First-principles data

Task: estimate the transition-state theory on optB88-vdW//r2SCAN+rVV10 (no better than guessing on published processes) result for the initial uptake of MoCl5 after the inhibitor acetylacetone (enol) (100 Pa; a layer with a one-molecule gap in each cell wherever it stays) on W(110) (bare) against a-Si₃N₄ terminated by NH₂ at 4.3 per nm² and NH at 4.3 per nm² (precursor partial pressure 10 Pa) (remark: r2SCAN+rVV10 missed its lab check on sticking probabilities; first steps on ideal surfaces, not a film's selectivity; one patch of a glass that a learned potential made; the slab has a lower form; this approach missed its lab check on selectivity; uptake on Si3N4 may be too high; uptake on W(110) may be too high).
Answer: log10 of the uptake rate on W(110) over that on Si3N4 (400 °C) 7.3 and log10 of the uptake rate on W(110) over that on Si3N4 (550 °C) 7.0